r2SCAN+SOC predicts that Al2Li2SiS6 (space group #9) (same cell size and shape as Li2Ga2SiS6) (remark: doubtful) has a directionally averaged hole effective mass (harmonic mean) of 0.992 m₀.
r2SCAN+rVV10 gives CoTeCl (space group P21/m) (remark: doubtful) a directionally averaged hole effective mass (harmonic mean) of 1.988 m₀.
r2SCAN predicts that Mg2Cd2HgTe5 (space group Cm) (+2% biaxial strain in the (001) plane, other dimensions held) has a directionally averaged hole effective mass (harmonic mean) of 0.290 m₀, an E(ε) − E(0) of 6.923 meV/atom and an average in-plane stress (tensile positive) of 1.610 GPa.
r2SCAN predicts that HgPb2S2Cl2 (space group #12) has a directionally averaged hole effective mass (harmonic mean) of 2.189 m₀.